DFT results

## Pd₂Pt₂Cu (Cmcm)
EAM (force field) results
K0: 225 GPa

## ReFeCoGe (F-43m)
HISS results
K0: 216 GPa

## GeSi₈C (R3m), using the SnSi₈C cell parameters
PET-MAD-S 1.6 (machine-learned potential) results
K0: 75 GPa

## Sr3AsClBr2 (P4/mmm)
LDA results
K0: 39 GPa

## PtCu (P213)
PBEsol results
K0: 216 GPa

## Rh4BiP3S4 (P1), P1 order with 42% unlike pairs
PET-OMAD-S+D3(BJ) (machine-learned potential) results
K0: 166 GPa

## Co₃Ga (Fm-3m)
MACE-MPA-0 (machine-learned potential) results
K0: 199 GPa

## Ni₅CuIn₉ (P31m)
PET-OMat-S (machine-learned potential) results
K0: 87 GPa

## Yb₆TaO₁₂ (R-3)
MACE-MPA-0 (machine-learned potential) results
remark: doubtful: this method may have relaxed the cell to another structure than the given one
K0: 81 GPa

## Cu₅Zn₄In (P4/mmm)
PBEsol results
K0: 125 GPa

## HfRh₄Ag₂Si (P4/mmm)
MACE-MPA-0 (machine-learned potential) results
K0: 188 GPa

## Cu₂In₂SnSb (R3m)
r2SCAN results
K0: 72 GPa